We ran r²SCAN on tetragonal SnMgNd (#139) and found that its real relative permittivity (n² − k²) at 633 nm is 5.6 and its absorptive part ε$_2$ of the complex permittivity for 633 nm light is 15.
When orthorhombic strontium azide (#70) is calculated with r²SCAN, the K/G is 2.22, the longitudinal sound velocity v$_L$ is 4.99 km s⁻¹, the transverse sound velocity is 2.65 km s⁻¹, the average speed of sound is 2.96 km s⁻¹, the characteristic Debye temperature Θ is 358 K and the κ$_L$,min is 0.94 W m-1 K-1.